Simulation summary

GGA-PBEsol run on ZnCd4MgSe6 in P3m1, No. 156 finished: elastic modulus C13 = 37.35 GPa, elastic modulus C33 = 88.21 GPa, elastic modulus C44 = 13.61 GPa, Poisson's ratio νH in the Hill approximation = 0.362, longitudinal acoustic velocity (polycrystalline average) = 3.748 km s⁻¹, transverse sound velocity vt of the polycrystalline aggregate = 1.745 km s⁻¹
GGA-PBEsol run on BiScCs2Te4 in P2/m, No. 10 finished: relative permittivity εr (electronic contribution, averaged over directions) = 9.671, direction-averaged n(0) = 3.110